Simulation summary

Task: estimate the DFT (r2SCAN) result for LiLu2RuO6 in P21/c ([010] axis strained uniaxially by -0.8%).
Answer: theoretical bandgap 0.87 eV

Q: What does DSH give for CaSnC4N4S4 in C2 (in the unit cell of CaPbC4N4S4)?
A: The theoretical bandgap is 4.35 eV.